{"formula": "W-doped Σ11(332)[11̄0] symmetric tilt grain boundary in bcc Mo", "case": "substituted for Mo, areal solute concentration 4.3 atoms/nm²", "xc": "LAK + Landauer transport", "remark": "the same calculation in r2SCAN missed its lab check on pure metals' clean boundaries; the solute hardly binds there; the solute's site lies off the boundary plane; may not be converged", "impurity-induced excess boundary resistance (resistance × area) [fΩ m²]": 0.022, "resistance-area product [fΩ m²]": 0.979, "1 − T̄ (T̄ = mean electron transmission probability) [%]": 53.1, "G/A (Landauer) [×10¹⁵ S/m²]": 0.5423}
{"formula": "H at the Σ3 (111)[1-10] symmetric tilt grain boundary (coherent twin) in fcc Rh", "case": "interstitial, 5.33 solute atoms per nm²", "xc": "LAK + Landauer transport", "remark": "the same calculation in r2SCAN missed its lab check on pure metals' clean boundaries; the solute hardly binds there; the solute's site lies off the boundary plane; may not be converged", "impurity-induced excess boundary resistance (resistance × area) [fΩ m²]": 0.0286, "resistance-area product [fΩ m²]": 0.0958, "1 − T̄ (T̄ = mean electron transmission probability) [%]": 17.6, "G/A (Landauer) [×10¹⁵ S/m²]": 1.840}
{"formula": "CsCl-type NiAl Σ3 (111)[11̄0] symmetric tilt boundary with Cl replacing Ni", "case": "segregant areal density 1.76 nm^-2", "xc": "LAK + Landauer transport", "remark": "the same calculation in r2SCAN missed its lab check on pure metals' clean boundaries; may not be converged", "impurity-induced excess boundary resistance (resistance × area) [fΩ m²]": 0.463, "resistance-area product [fΩ m²]": 1.18, "1 − T̄ (T̄ = mean electron transmission probability) [%]": 56.0, "G/A (Landauer) [×10¹⁵ S/m²]": 0.4741}
{"formula": "hcp Ru (101̄1)[12̄10] symmetrical tilt grain boundary containing W", "case": "substituted for Ru, areal solute concentration 2.53 atoms/nm²", "xc": "r²SCAN + Landauer transport", "remark": "this method missed its lab check on pure metals' clean boundaries; may not be converged", "impurity-induced excess boundary resistance (resistance × area) [fΩ m²]": 0.076, "resistance-area product [fΩ m²]": 0.360, "1 − T̄ (T̄ = mean electron transmission probability) [%]": 36.9, "G/A (Landauer) [×10¹⁵ S/m²]": 1.025}
{"formula": "fcc Cu Σ9 (221)[11̄0] symmetrical tilt grain boundary containing W", "case": "substituted for Cu, areal solute concentration 5.21 atoms/nm²", "xc": "PBEsol + Landauer transport", "remark": "the same calculation in r2SCAN missed its lab check on pure metals' clean boundaries; may not be converged", "impurity-induced excess boundary resistance (resistance × area) [fΩ m²]": 0.879, "resistance-area product [fΩ m²]": 1.13, "1 − T̄ (T̄ = mean electron transmission probability) [%]": 56.2, "G/A (Landauer) [×10¹⁵ S/m²]": 0.4995}
{"formula": "Cu substituting for Ru at the Σ3 (111)[1-10] symmetric tilt grain boundary in CsCl-type RuAl", "case": "6.49 solute atoms per nm²", "xc": "LAK + Landauer transport", "remark": "the same calculation in r2SCAN missed its lab check on pure metals' clean boundaries; the solute hardly binds there; the solute's site lies off the boundary plane; may not be converged", "impurity-induced excess boundary resistance (resistance × area) [fΩ m²]": -0.31, "resistance-area product [fΩ m²]": 1.22, "1 − T̄ (T̄ = mean electron transmission probability) [%]": 62.8, "G/A (Landauer) [×10¹⁵ S/m²]": 0.5157}
{"formula": "W-decorated Σ5 (210)[001] symmetric tilt GB in face-centred cubic Ir", "case": "substituted for Ir, areal solute concentration 1.21 atoms/nm²", "xc": "r²SCAN + Landauer transport", "remark": "this method missed its lab check on pure metals' clean boundaries; may not be converged", "impurity-induced excess boundary resistance (resistance × area) [fΩ m²]": 0.073, "resistance-area product [fΩ m²]": 0.528, "1 − T̄ (T̄ = mean electron transmission probability) [%]": 52.0, "G/A (Landauer) [×10¹⁵ S/m²]": 0.9847}
{"formula": "S substituting for Co at the Σ9 (221)[1-10] symmetric tilt grain boundary in fluorite CoSi2", "case": "segregant areal density 2.36 nm^-2", "xc": "PBEsol + Landauer transport", "remark": "the same calculation in r2SCAN missed its lab check on pure metals' clean boundaries; the solute hardly binds there; the solute's site lies off the boundary plane; the solute changed the boundary's structure; may not be converged", "impurity-induced excess boundary resistance (resistance × area) [fΩ m²]": 0.85, "resistance-area product [fΩ m²]": 2.75, "1 − T̄ (T̄ = mean electron transmission probability) [%]": 69.2, "G/A (Landauer) [×10¹⁵ S/m²]": 0.2521}